olivine-type Ca$_{2}$GeS$_{4}$ by G0W0@r²SCAN, with spin-orbit coupling where it matters, averaged at 300 K, over all directions → avg. m$_{h}$* at the G0W0 level 1.86 m₀
C1 S2 Ta1 Ti1 [Pnma, #62] by DFT-r2SCAN → current spin polarisation (positive for majority spin) 0.00 %, minimum plasma energy ħω_p over all directions 0.71 eV, maximum plasma frequency over all directions 4.80 eV, ρλ 21.2 10⁻¹⁶ Ω m², ρ$_{0λ}$ along the optimal transport axis 13.4 10⁻¹⁶ Ω m², ρ × λ (worst-case axis) 539.5 10⁻¹⁶ Ω m²